HSE06-D3(BJ)//r2SCAN+rVV10 predicts that the etch step (*N)3SiF + HF(g) → (*N)2SiF2 + *NH (HF breaking the Si-N back bond) on (10-10)-oriented β-Si3N4 covered by NH2 and NH species at respective areal densities of 4.5 and 4.5 per nm² (1.32 nm² surface cell) (remark: not checked against measurements) has an adsorption energy of the pre-reaction complex (negative if exothermic) of -0.91 eV, a ΔE (separated reactants → product) of -0.30 eV and a reaction energy E_rxn of product formation at the best site located, referenced to infinitely separated reactants of -0.49 eV.

HSE06-D3(BJ)//r2SCAN+rVV10 with a CCSD(T) cluster correction gives the reaction Si-O-H* + SiCl4 → Si-O-SiCl3* + HCl (next cycle's ligand exchange; following O-H* + SiCl4 → O-SiCl3* + HCl and then O-SiCl3* + H2O → O-SiCl2(OH)* + HCl and then O-SiCl2(OH)* + H2O → O-SiCl(OH)2* + HCl and then O-SiCl(OH)2* + H2O → O-Si(OH)3* + HCl; the grafted Si is bonded to one O of the surface) on α-cristobalite SiO2(101) with a single-silanol density of 4.9 nm⁻² (1.63 nm² supercell) (remark: not checked against measurements) an energy of adsorption of the unreacted species (exothermic taken as negative) of -0.50 eV, an energy of reaction ΔE_r (reactants and products both separated) of -0.33 eV, a ΔE (separated reactants → adsorbed products, before desorption) of -0.67 eV and an E_des of the gas-phase product of 0.34 eV.

rev-vdW-DF2//r2SCAN+rVV10 gives the etch step Cl2(g) → Cl (held as an anion, near the surface but with no covalent bond to it) + Cl (on the site's own Si and its neighbour Si), with the surface's Si-Si (the named bond) parted (the first reaction of Cl2 near the Si-Si dimer bond of (*Si)2(*SiCl)SiCl; biaxially strained by -2%) on Si(100)-(2×1), with one Cl on each dimer atom (1.14 nm² cell) (remark: not checked against measurements) an adsorption energy of the pre-reaction complex (negative if exothermic) of -0.18 eV and a ΔE (separated reactants → product) of -0.06 eV.

HSE06-D3(BJ)//r2SCAN+rVV10 predicts that the reaction PH3(g) + Cl* → PH2* + HCl(g) (exchange with a surface group; the two bonds swap partners) at a surface Ge atom on chlorine-passivated germanium (110) surface (1.36 nm² surface cell) (remark: not checked against measurements; includes the strain of a crowded layer) has a precursor-state adsorption energy before reaction (negative = bound) of -0.18 eV, an E_rxn (separated products vs. separated reactants) of 0.01 eV, a reaction energy ΔE, separated reactants → adsorbed products (before desorption) of -0.20 eV and a desorption energy of the gas-phase product of 0.22 eV.